* rhombohedral barium metatitanate [R3m]: GGA-PBE calculated band gap 2.56 eV; vs lab value: BaTiO3 (P4mm): band gap 3.3 eV (n-type)
* Sr2MnO4 (strontium manganese oxide), slab cut parallel to the (001) plane, ~12 Å thick, outermost Sr replaced by Ba: GGA-PBE calculated band gap 0.00 eV
* SnBiSbSe4 [R3m], isolated sheet, 2 ML: rev-vdW-DF2 (remark: doubtful) ionization potential (IP) 5.57 eV
* chalcopyrite MgSiN2 [I-42d], neutral Si vacancy, 32-atom cell, from the pure elements: MACE-MPA-0 (machine-learned potential) defect formation energy 12.08 eV
* In3GaN4 [Pm]: GFN1-xTB (tight binding) atomic volume 16.1 Å³/atom
* MgSnN2 (magnesium tin nitride) [P3m1], (11-20) face, t_film = 8.6 Å: revTPSS ionization potential (IP) 5.05 eV
* MgO [Fm-3m], (001) surface, 8.5 Å film: PET-OMAD-S (machine-learned potential) surface formation energy 0.98 J m-2; vs lab value: surface energy 1.2 J/m² ((001) face, extrapolated to 0 K, cleavage or contact angle)
* Sc4Sb3AsSe8Te4 [R3m]: LDA enthalpy of formation -0.82 eV atom⁻¹